crystal & space group & method & result \\
\hline
La4PtAgAu2 & R-3m & DFT-r2SCAN & DOS at E$_{F}$ with SOC 0.83 per eV per atom \\
(NO$_{2}$)AsF$_{6}$ & C2/m & r2SCAN+rVV10 shifted to the HSE06 gap & refractive index in the long-wavelength limit 1.50; electronic dielectric constant 2.26; refractive index at 589 nm 1.51; birefringence in the long-wavelength limit 0.270; birefringence Δn at 589 nm 0.283; reciprocal dispersive power 65 \\